Simulation summary

Crystal, Symmetry, System, Method, Remark, Conduction-band effective mass [m0]
ZnMg3SSeTe2, Pm, -, DFT-PBEsol, -, 0.19
HgCdMg6F16, C2/m, -, DFT-PBEsol, -, 0.90
Mo2ZnCdO8, P2, -, DFT (LDA), -, 1.51
alpha-MoO3, Pnma, "sheet, 1 layer", rev-vdW-DF2, -, 0.60
Sn2GeSiO8, C2, -, mBJ, -, 0.65
W3MoS8, R3m, "two-dimensional crystal, 2 ML", r2SCAN+D3(BJ), -, 0.36
GaMg2AgSe4, Pmn21, -, DFT-PBEsol, -, 0.14
HfTiS4, Pc, -, PW91, doubtful, 2.72